Simulation summary

Task: estimate the DFT-r2SCAN result for 3C-SiC (F-43m) with Sb on 3.12% of the C sites (1.5×10²¹ cm⁻³) (periodic array of neutral dopants, at the undoped r2SCAN lattice, no spin-orbit coupling) (remark: not checked against measurements).
Answer: mean energy of the Sb p level in the valence band (above the valence band edge) -0.36 eV, bottom of the Sb p level in the valence band (above the valence band edge) -0.80 eV, top of the Sb p level in the valence band (above the valence band edge) -0.03 eV, filling of the Sb p level in the valence band 100 % and share on Sb of the Sb p level in the valence band 30 %